First-principles data

| Formula | Symmetry | Case | Method | Defect's acceptor level by HSE06, above the valence-band top [eV] | Distance of the anion vacancy's deepest level from a band edge, by HSE06 [eV] |
|---|---|---|---|---|---|
| tetragonal CdCu2Ge4S10 | I-42d | vacant S site (Va_S) | the study of a defect in HSE06 (on r2SCAN's structures) | 1.01 | 1.07 |